First-principles data

Ge–Si bond oxidation by peracetic acid in water (Ge(GeH₃)(SiH₃)(OH)–SiH₃ cluster model of SiGe), reactants plus 3 explicit H2O, etchant conc. 1 M, multistep oxidative route
functional: LC-ωPBE-D3(BJ)/SMD//B3LYP-D4
remark: this method missed its lab check
ΔG(INT) vs. separated reactants (bond intact, 25 °C): 63.3 kJ/mol
Gibbs energy of the second transition state relative to the separated reactants (Ge-O forms, Ge-Si breaks and O-O breaks, 25 °C): 89.3 kJ/mol